| Crystal | Space group | Theory | Result | measured |
|---|---|---|---|---|
| FeAl5 | I4/mcm | r²SCAN | number of electrons in occupied 3d states per Fe atom 7.1; occupied Fe 3d band centre relative to EF -1.79 eV; number of electrons in occupied 3p states per Al atom 2.1; occupied Al 3p band centre relative to EF -3.73 eV | - |
| Th2Fe17 | R-3m | r²SCAN | net magnetic moment μ 2.2 Bohr magnetons per atom | saturation moment per atom = 1.57 μB (Th2Zn17 type, 0 K) |
| Sr3In2GeSi | Imm2 | r²SCAN | optical absorption per unit volume of a small spherical particle in water between 400 and 700 nm 12 μm²/μm³; optical absorption per unit volume of a small spherical particle in water between 700 and 1350 nm 5.2 μm²/μm³ | - |
| Li2TlI2Br | P-4m2 | r2SCAN+rVV10 | abs(CQ) for Br 20.6 MHz; highest Br NQR frequency 10.3 MHz | - |
| ZrNiSi2 | Immm | r²SCAN | imaginary part of the interband dielectric function at 3 eV 17; imaginary part of the interband dielectric function at 5 eV 13 | - |
| HfAu3 | I4/mmm | r²SCAN | Drude plasma frequency 5.66 eV; root-mean-square Fermi velocity 7.23 ×10⁵ m/s; product of resistivity and mean free path 11.5 ×10⁻¹⁶ Ω m²; plasma frequency along the direction where it is lowest 4.75 eV; maximum plasma frequency 6.07 eV; ρ0λ along the best axis 10.0 ×10⁻¹⁶ Ω m² | - |
| C32H16CuF12N8Sb2 | P-1 | r2SCAN+rVV10 | mean atomic volume 11 A^3/atom | - |
| Zr6ZnAl | P4/mmm | r²SCAN | resistivity–mean free path product along the worst axis 14.8 ×10⁻¹⁶ Ω m² | - |
| Ti4Fe8GeSi3 | R-3m | r²SCAN | effective mass of electrons 2.10 m_e | - |
| Ba2ZnAsP | Pmmn | r2SCAN+rVV10 | effective mass of electrons 0.45 m_e | - |
| Rb3K2AgBr6 | C2/m | r2SCAN + spin-orbit coupling | SOC-induced valence-band spin splitting 0.00 meV; valence-band spin-splitting strength αv 0.00 eV Å; spin splitting ΔCB 0.00 meV; k-linear conduction-band spin-splitting coefficient 0.00 eV Å | - |
| TiPd6Ag | P4/mmm | r²SCAN | width of the hyperbolic region 0.00 eV; average interband contribution to Im(ε) in the 800–2500 nm range 40 | - |